Simulation summary

3C-silicon carbide, substitutional silver impurity at the silicon site, 3C polytype, charge +1, spin 1, about C3v symmetry, nucleus: C with 3 Si at 1.85 to 1.88 Å and 1 Ag at 2.13 Å, with the most spin, mean of 3 alike
functional: HSE06 hybrid DFT
A_iso(¹³C): 20.0 MHz
dipolar ¹³C hyperfine coupling constant T (A∥ = a_iso + 2T): 19.0 MHz
spin-up minus spin-down electron count in the atom's Voronoi cell: 0.417 electrons
PAW-sphere s spin population of the atom: 0.013 electrons
net p-electron spin within the atom's projector augmented-wave sphere: 0.225 electrons

Sn–N bond cleavage in SnF3-NHSn(OH)3 (a cluster model of an oxidized tin nitride surface) by HF2⁻ in aqueous solution, 3 additional explicit water molecules, 1 M etchant, pathway in which the metal first binds the incoming group
functional: r2SCAN-D4/SMD//B3LYP-D4
remark: this method missed its lab check; includes the metal's uptake of water; the metal may hold too few waters; forms with a further bridge, which can be much lower, were left out
ΔG(separated reactants → reactant complex) at 25 °C: -179.8 kJ/mol
G_rel of the Sn–F bond-forming, H-transfer transition state TS1 (25 °C, zero at separated reactants): -150.2 kJ/mol
ΔG(INT1) at 25 °C relative to separated reactants (scissile bond intact, incoming non-water ligand coordinated to the metal): -228.7 kJ/mol
Gibbs energy of the second transition state relative to the separated reactants (Sn-F forms, Sn-O breaks and H transfer, 25 °C): -163.0 kJ/mol
Gibbs free energy of the second intermediate (bond intact, new non-water ligand on the metal) relative to the separated reactants at 25 °C: -248.3 kJ/mol
Gibbs energy of the third transition state relative to the separated reactants (Sn-O forms, Sn-N breaks and H transfer, 25 °C): -137.9 kJ/mol

reaction Ru(CH2CHCHCH2)(PhEt)(g) + 4 CH3CH(CH3)OH(g) → Ru(s) + 4 CH3C(CH3)O(g) + 6 C2H4(g), PhEt: ethylbenzene
functional: optB88-vdW//rev-vdW-DF2
remark: this method missed its lab check, putting depositions too far uphill
ΔE_rxn (electronic): 3.63 eV
ΔG at 200 °C with each gas at 1 bar: -1.32 eV
ΔG at 300 °C with each gas at 1 bar: -2.22 eV
ΔG at 400 °C with each gas at 1 bar: -3.12 eV

bimolecular gas-phase insertion step SiHCl + HfCl4 → Hf(SiHCl2)Cl3
functional: ωB97X-D3(BJ)
remark: the bond is only partly broken in the product
Hirshfeld atomic charge q(Hf) in the product: 0.53 e
Hirshfeld atomic charge q(Si) in the product: 0.20 e

h-BN-like bulk GaN (layers kept flat) with 18.8% of the cations replaced by Mg and 6.25% of the N atoms removed for charge compensation, fully relaxed Ga39Mg9N45 supercell, one special quasi-random structure
functional: HSE06 on r2SCAN+rVV10 geometries
remark: this method missed its lab check; a structure wasn't relaxed in its final electronic state; a structure has almost no gap, so the k-mesh may be too coarse
calculated bandgap (counting any defect levels): 0.25 eV

single Ge_Si defect in the first atomic layer of Ti5Si3(0001) (Si/Ti termination)
functional: rev-vdW-DF2
remark: this method missed its lab check on pure metals; reference state: run without spin, though it may be magnetic
energy of segregation from the corresponding site 5.1 Å deep to this site (negative if favorable): -0.38 eV

Al3Ti in I4/mmm, free-standing 0.94 nm diameter [110] nanowire, D022 structure, 24 atoms per repeat, as Al18Ti6
functional: RPBE on rescaled r2SCAN geometries
remark: this method missed its lab check on elements' work functions
WF: 3.96 eV

amorphous InGaO_x (In/Ga = 1/2), 13 non-hydroxyl O atoms (those within 4 Å of the defect) at interstitial H (charge -1; as a hydroxyl; nearest metals Ga at 2.3 Å, Ga at 2.5 Å, In at 2.5 Å, Ga at 2.9 Å and In at 3.0 Å)
functional: r2SCAN meta-GGA
remark: not checked against measurements; a learned potential made the glass; metals trap two of the electrons, and in HSE06 such forms are almost never as stable as charge +1; includes a lasting rearrangement of the glass; without the cell's charged background, about 0.2 eV higher per unit of positive charge
mean O 1s ΔBE (initial state, same atoms, defective minus defect-free): 0.10 eV

Ir(CH2CHCH2)3 on CH2CHCH2-precovered Ir(211) (2.2 CH2CHCH2/nm²), surface cell area 1.82 nm²
functional: r2SCAN+rVV10//rev-vdW-DF2
remark: a rough estimate, and no saddle; the path's top lies elsewhere
adlayer penetration energy, referenced to the gas-phase molecule: 0.46 eV

an extra W atom in hydrogenated amorphous carbon (a-C:H) with 36% H, Fermi level at mid-gap
functional: PBEsol on r2SCAN geometries
remark: not checked against measurements; the glass is a bond-switching model; no lower charge was tried; an electronic state is unsure
lowest-energy charge state: 0.00 e

wurtzite GaN in P63mc, Fe on Ga's site next to Si on Ga's site, charge +1, spin 5/2, about C1 symmetry, nucleus: Ga with 4 N at 1.94 to 1.96 Å, 3.2 Å from the atom with the most spin
functional: PBEsol on HSE06 geometries
remark: the isotropic part lacks core polarization
Fermi contact term for ⁶⁹Ga: 9.51 MHz
anisotropic part (A∥ − a_iso)/2 of the ⁶⁹Ga hyperfine interaction: 1.31 MHz

SiH3CH3* → SiH2CH3* + H* over RuSi(110) in the CsCl structure type, Ru/Si-terminated, carrying 6.2 CO/nm², surface cell area 0.97 nm²
functional: rev-vdW-DF2
remark: this method missed its lab check on clean surfaces' barriers; it may split as it lands
forward barrier Ea,fwd, referenced to the adsorbed reactant: 0.66 eV

cubic carbon in Fd-3m, no. 227, strontium on a lattice site, q = +1, S = 3/2, without phonon–carrier scattering, n_def = 1×10²⁰ cm⁻³
functional: r2SCAN + T-matrix and Boltzmann transport
remark: this method missed its lab check on dopants that give free carriers; leaves out scattering by the defect's spin or reorientation
mean phonon-defect scattering rate at 4 THz (mass perturbation only): 2.5 ns⁻¹
mean phonon-defect scattering rate at 6 THz (mass perturbation only): 27 ns⁻¹
mean phonon-defect scattering rate at 8 THz (mass perturbation only): 380 ns⁻¹
mean phonon-defect scattering rate at 12 THz (mass perturbation only): 160 ns⁻¹
mean phonon-defect scattering rate at 16 THz (mass perturbation only): 67 ns⁻¹
mean phonon-defect scattering rate at 24 THz (mass perturbation only): 76 ns⁻¹

GaF3(01-12) at its fivefold site, ligand transfer F* + AlH(CH3)2 → H* + AlF(CH3)2, which hands H to a top Ga atom (originally bonded to 5 F), 2.01 nm² surface cell
functional: rev-vdW-DF2//r2SCAN+rVV10
remark: r2SCAN+rVV10 missed its lab check on barriers; a barrierless path may exist; a higher saddle may lie on the way; a lower path may exist; the saddle covers only a later part of the step; the saddle may be that of another motion
Ea from the adsorbed state: 0.12 eV
ΔETS (relative to the separated reactants): -2.46 eV
overall activation barrier including product desorption (maximum energy increase from any state to a subsequent one): 2.05 eV

reaction RhCp(CO)2* → RhCp(CO)* + CO* on Rh(111) precovered with 7.6 CO per nm², surface cell area 1.57 nm²
functional: optB88-vdW//rev-vdW-DF2
remark: the same calculation in rev-vdW-DF2 missed its lab check on clean surfaces' barriers
forward barrier Ea,fwd, referenced to the adsorbed reactant: 0.04 eV
apparent activation energy relative to the gas-phase reactant: -2.87 eV
transition-state destabilization relative to the clean surface, both energies referenced to the gas (positive = less stable): 0.26 eV

N on O's site near the interface of amorphous SiO2 on amorphous InGaZnO4, 1.3 Å into the amorphous InGaZnO4 from interface 1
functional: TASK
remark: one site in one model; one charge is only metastable; the glass itself may hold the carrier; includes a wider rearrangement of the stack; a lower state of another sort isn't counted; an unsure charge correction; its depth differs with its charge; the same calculation in HSE06 missed its lab check
(+7/+5) charge transition level above the VBM of amorphous InGaZnO4: -0.69 eV

nonpolar o-phase (Pbcn) ZrO2 (100) film with 6 layers of metal ions and vacuum on both sides, planes indexed using lattice constants 5.0, 5.6, 5.2 Å, after adsorption of 1 HF on each face of the 29 Å² cell
functional: LDA on r2SCAN+rVV10 geometries
remark: not checked against measurements; the Pbcn crystal isn't quite a minimum; the bare film is only metastable
adsorption energy per HF relative to the bare film (negative if favorable): -2.974 eV

conversion of the ring species cyclo[C(CH3)CH2CH2CH2CH]* to cyclo[C(CH3)CH2CH2CHCH]* with release of H* onto Hf/N-terminated HfN(100)
functional: r2SCAN+rVV10//rev-vdW-DF2
remark: the same calculation in rev-vdW-DF2 missed its lab check
forward barrier Ea,fwd, referenced to the adsorbed reactant: 0.91 eV
apparent activation energy relative to the gas-phase reactant: -0.60 eV

free-standing rutile (P42/mnm) GeO2(110) slab with 6 cation layers, 2×1 surface cell, unpassivated surfaces, 2 Sc_Ge and 1 V_O per 36 Å² supercell, dopants in the central layers of the slab
functional: r2SCAN+rVV10
remark: not checked against measurements
effective coordination number averaged over Sc sites: 5.8
avg. bond length (Sc): 2.050 Å
average Bader charge of Sc: 2.13 e
minimum Sc–Sc separation: 4.23 Å
smallest separation between scandium and a vacant oxygen site: 3.40 Å
average change in bond vectors far from the dopants: 0.03 Å

BN in F-43m, C on B's site at the perfect screw dislocation, Burgers vector 1/2⟨110⟩, line along ⟨110⟩, lowest core structure found, one defect per 10.2 Å of line
functional: r2SCAN meta-GGA
remark: not checked against measurements
charge transition level ε(+1/0) at the dislocation core, relative to the bulk VBM: 2.22 eV
charge transition level ε(0/-1) at the dislocation core, relative to the bulk VBM: 2.23 eV
charge transition level ε(+1/-1) in the bulk, relative to the VBM: 4.53 eV

aqueous conversion of [RuO(SO4)(H2O)4] (octahedral, triplet, ligand bound by 1 sulfuryl O) to [Ru(SO4)(OH)2(H2O)3] (octahedral, singlet, ligand bound by 1 sulfuryl O), balanced by liquid water; ligand, in any protonation state: sulfate
functional: PBE0-D3(BJ)/SMD//B3LYP-D4 with no outer waters
remark: not checked against measurements
standard Gibbs energy change at 25 °C: 25.5 kJ/mol

polar orthorhombic (Pca21) HfO2 with Si on 3.12% of the cation sites and Ce on 3.12% of the cation sites, no applied stress, one quasirandom Hf30SiCeO64 supercell, lowest-energy route found for polarity inversion of 32 f.u., path unconstrained
functional: DFT-LDA
remark: not checked against measurements; the saddle is unconfirmed
switching barrier Eb: 29.1 meV per formula unit

a 5-atom In cluster on bare TaC(100), lowest flat-lying form
functional: r2SCAN+rVV10
shortest In-In distance in the cluster: 3.19 Å
nearest-neighbor distance to a surface C atom: 2.39 Å
Q_Bader of the cluster: 0.65 e
cluster net spin magnetic moment from Hirshfeld analysis: 0.0 μB
cluster–substrate binding energy excluding the relaxation of the detached cluster (positive = bound): 8.01 eV

otherwise bare GaAs(001)-c(4×4)α surface, reaction C2H5* → C2H5(g) (desorption of a radical) at a surface Ga atom, a neighbouring As bears nothing, the dimer is the middle one of its block, 1.28 nm² cell
functional: rev-vdW-DF2//r2SCAN+rVV10
remark: not checked against measurements
energy change on desorption: 1.83 eV

zirconium interfacial diffusion at the coincidence-lattice interface of Cu(111) against Si3N4(0001) in its β phase, commensurate 9:1 interface supercell, rotated 0°, Si3N4 strained -0.3%/-0.3%
functional: r2SCAN meta-GGA
remark: this method missed its lab check; an idealized interface
relative stability of substitutional Zr (energy above the lowest-energy Zr state there): 0.32 eV
Zr interstitial(cy) energy relative to the Zr ground-state configuration there: 0.64 eV

hexagonal tantalum disilicide in P6_222, no. 180, unsupported Ø 0.47 nm nanowire with [0001] axial orientation, made, modeled as a periodic Ta3Si5 cell of 8 atoms
functional: r2SCAN meta-GGA
fraction of bulk bonds broken in the ideal cut (bond cutoff 3.13 Å): 57 %
share of atoms with fewer nearest neighbours than in the bulk (ideal cut): 100 %

interstitial H in amorphous Sn-Zn oxide (Sn:Zn = 1:1), 155-atom sample no. 6
functional: HSE06 hybrid DFT
remark: a learned potential made the glass; the activation energy is too high, to judge by measurements on In-Ga-Zn oxides
effective long-range hopping barrier with the deepest site as energy zero, charge +1: 1.23 eV

BAs (F-43m) at a substitutional C doping level of 5.7×10²⁰ cm⁻³ (As-site dopant fraction x = 1.56%), neutral dopants in a periodic supercell, undoped r2SCAN lattice parameters, without SOC
functional: r2SCAN meta-GGA
remark: not checked against measurements
band velocity renormalization v/v_undoped at the Fermi surface (corrected for Brillouin-zone folding): 0.99
fraction of spectral weight remaining in the unfolded band at the Fermi surface (FS): 98 %
C character of the band at the Fermi surface: 1.1 %
site-projected band weight at the Fermi surface (replaced atom, before doping): 0.9 %

α-cristobalite SiO2(101) with 2.4 OSiMe3 and 2.4 OH per nm², S atom (in a molecule with no bond to the surface; bonded to 3 O and C) of intact adsorbed MeSO3H, coverage 0.61 per nm²
functional: HSE06 ΔSCF on r2SCAN+rVV10 geometries
remark: not checked against measurements; one of several forms of this termination
S 2p3/2 XPS chemical shift vs. gas-phase CH3SO3H (S bonded to 3 O and C): -1.16 eV

N vacancy near the interface of Al0.5Ga0.5N strained in-plane to the GaN(0001) lattice, 6.0 Å into the Al0.5Ga0.5N from interface 1, the Ga face, (0001), of GaN against Al0.5Ga0.5N, at a site bonded to 2 Al + 2 Ga, Fermi level at the VBM of GaN, against N2 molecules
functional: HISS
remark: one site in one model; not checked against measurements
E^f (q = +3): -0.59 eV
E^f (q = +2): 0.62 eV
E^f (q = +1): 1.68 eV
E^f (q = 0): 5.56 eV
E^f (q = -1): 9.75 eV

2H-WS2 (P63/mmc) with I on 1% of the S sites (3.7×10²⁰ cm⁻³), bulk layered crystal, periodic array of neutral dopants, at the undoped r2SCAN+rVV10 lattice, no spin-orbit coupling
functional: LAK on r2SCAN+rVV10 geometries
remark: not checked against measurements; its carriers are neither clearly free nor bound
ΔEV on doping (host-core aligned): -0.012 eV
valence-band-edge spectral weight after doping: 99 %
I character of the VBM: 0.1 %
difference in valence band edge energy between spin channels (minority minus majority): 0.013 eV

periclase (magnesium oxide), substitutional lithium impurity at the magnesium site adjacent to a substitutional nitrogen impurity at the oxygen site, ground-state configuration in each charge state
functional: r2SCAN meta-GGA
remark: the supercell may bias an open shell's anisotropy; not checked against measurements
min. slope of formation energy vs. (001) biaxial tensile strain across orientational variants of the defect, charge 0: -44 meV/%
max. slope of formation energy vs. (001) biaxial tensile strain across orientational variants of the defect, charge 0: -29 meV/%
lowest slope of formation energy vs. tensile strain among defect orientations, uniaxial stress along [110], charge 0: -56 meV/%
strain derivative of the defect formation energy for uniaxial stress along [110] (tensile strain positive), charge state 0, maximum over defect orientations: 14 meV/%